First-principles data

Be1 Cu1 Ga1 Se3 (space group Cc)
functional: HSE
volume: 20.3 Å³ per atom

Al3 Au2 Y1 (space group C2/m)
functional: r²SCAN
volume: 18.9 Å³ per atom

Cd3 Fe1 Sb16 Sn8 Zn4 (space group I-4)
functional: r2SCAN+rVV10
volume: 32.2 Å³ per atom

Bi1 O4 Sc1 (space group P2/c)
functional: HSE
volume: 12.5 Å³ per atom

As12 Ge7 Mg8 P4 Sn1 (space group P1)
functional: r2SCANh
volume: 24.2 Å³ per atom

Gd1 Rh1 Zn1 (space group Pnma)
functional: r2SCAN+rVV10
volume: 18.7 Å³ per atom

Co2 Mn1 Sb1 (space group P4/mmm)
functional: r²SCAN
volume: 13.5 Å³ per atom

Br6 Gd1 K1 Na2 (space group R3)
functional: r2SCAN+rVV10
volume: 32.4 Å³ per atom

Li1 P1 Sr1 (space group P6_3/mmc)
functional: r²SCAN
volume: 22.2 Å³ per atom

ZnO2 (space group Pa-3)
functional: r2SCANh
volume: 9.6 Å³ per atom

Pd1 Se1 Te1 (space group P-3m1)
functional: optB86b-vdW
volume: 22.3 Å³ per atom

As2 Ba2 Ge1 (space group P2_1/c)
functional: r2SCAN+rVV10
volume: 31.2 Å³ per atom

Li3PS4 (space group I-42m)
functional: r2SCAN+rVV10
volume: 19.2 Å³ per atom

S2 Se1 Tl6 (space group P31m)
functional: r2SCAN+rVV10
volume: 29.5 Å³ per atom

Ga3 Y2 Zn1 (space group P3m1)
functional: r²SCAN
volume: 20.1 Å³ per atom

Bi6 O19 Sr4 (space group I23)
functional: r²SCAN
volume: 15.8 Å³ per atom

Al1 Ga1 S4 Sr1 (space group Fddd)
functional: r²SCAN
volume: 23.6 Å³ per atom

P2 Sr1 Zr1 (space group R-3m)
functional: r²SCAN
volume: 23.1 Å³ per atom

Ga1 Ge1 Pd4 (space group Pnma)
functional: r²SCAN
volume: 15.1 Å³ per atom

Mg1 Ru1 Sn2 (space group Cmcm)
functional: r2SCAN+rVV10
volume: 19.6 Å³ per atom

Mg1 O5 V2 (space group Cmcm)
functional: r2SCAN+U+rVV10
volume: 12.5 Å³ per atom

Pb2SiS6 (space group Ibam)
functional: r2SCAN+rVV10
volume: 28.3 Å³ per atom

Hg1 Se4 Zn3 (space group P-43m)
functional: r²SCAN
volume: 24.3 Å³ per atom

N3 Ti1 Zr2 (space group P-3m1)
functional: r²SCAN
volume: 11.2 Å³ per atom

Cl4 Rb2 Se1 (space group P4/mmm)
functional: r²SCAN
volume: 33.5 Å³ per atom

Cd3 Fe1 Hg8 Te12 (space group P1)
functional: r2SCAN+rVV10
volume: 34.0 Å³ per atom

ZrB (zirconium monoboride) (space group R-3m)
functional: GGA-PBEsol
volume: 13.6 Å³ per atom

Al2 O5 Sr2 (space group Ima2)
functional: r²SCAN
volume: 12.4 Å³ per atom

Ca1 W31 (space group Fm-3m), no spin
functional: r²SCAN
volume: 16.1 Å³ per atom

Cs2WO4 (space group Pnma)
functional: r2SCAN+rVV10
volume: 22.6 Å³ per atom

orthorhombic CaNbO3
functional: HSE
volume: 12.2 Å³ per atom

BaLa4Ag5 (space group P4/mmm)
functional: r²SCAN
volume: 28.9 Å³ per atom